RPBE-D3//r2SCAN+rVV10 run on CO₂ on an isolated monolayer of MoS₂, undissociated, 0.72 molecules/nm² (remark: not checked against measurements) finished: E_ads (negative for stable adsorption) = -0.18 eV
ωB97M-V//r2SCAN+rVV10 run on hexafluoroacetylacetone (enol) adsorbed on amorphous HfO2 with 6.7 OH per nm², undissociated, 0.84 molecules/nm² (remark: not checked against measurements; one small patch, and a learned potential made the glass; at best metastable, as a reacted form is lower in r2SCAN+rVV10; a bond of the surface opens) finished: E_ads (negative for stable adsorption) = -1.63 eV
r2SCAN+rVV10//rev-vdW-DF2 run on SiClF₃ on the silicon-terminated IrSi(011) surface, Miller index referred to axes b < a < c (remark: the same calculation in rev-vdW-DF2 missed its lab check) finished: adsorption energy (negative values indicate binding) = -0.40 eV, formation energy relative to HF(g), SiH₄(g), HCl(g) and H₂(g) = -5.37 eV
HSE06-D3//r2SCAN+rVV10 run on Mo(CO)₆ adsorbed on the α-cristobalite SiO₂ (101) surface with 2.4 OSiMe3 nm⁻² and 2.4 OH nm⁻², undissociated, 0.61 molecules/nm² (remark: not checked against measurements; one of several forms of this termination) finished: E_ads (negative for stable adsorption) = -0.55 eV